Simulation summary

Task: estimate the hybrid DFT (HSE06) result for Ag on Ga's site in wurtzite GaN [P63mc] (charge -1, spin 1/2, about C3v symmetry, nucleus: Ga with 4 N at 1.88 to 1.96 Å, 3.87 Å from the atom with the most spin, mean of 6 alike) (remark: the isotropic part lacks core polarization).
Answer: isotropic hyperfine parameter a(⁶⁹Ga) -7.02 MHz and ⁶⁹Ga anisotropic hyperfine parameter b (A∥ = a + 2b) 0.32 MHz